Calculated properties

A Fe$_{\mathrm{Ru}}$ center in orthorhombic La$_{3}$Ru (space group #62) (1/8 substitution) was studied in AM05, where its D(E) averaged from about 0.4 eV below to about 0.4 eV above E$_{F}$ equals 1.141 states/eV per atom.

tetragonal TaCo$_{5}$Cu$_{2}$ (space group #139) was studied in BEEF-vdW (remark: doubtful: the result may owe much to the strain of another method's geometry), where its D(E) averaged from about 0.4 eV below to about 0.4 eV above E$_{F}$ equals 1.125 states/eV per atom.

Within DFT-PBEsol, tetragonal Fe$_{6}$AlSi (space group #123) is found to have a D(E) averaged from about 0.4 eV below to about 0.4 eV above E$_{F}$ of 0.763 states/eV per atom, a spin polarization around the Fermi energy of -38.29 % and a maximum site-projected spin moment of 2.319 Bohr magnetons.

Within DFT (r2SCAN), a W$_{\mathrm{Mo}}$ center in rhombohedral MoB$_{2}$ (1/8 substitution) is found to have a D(E) averaged from about 0.4 eV below to about 0.4 eV above E$_{F}$ of 0.282 states/eV per atom.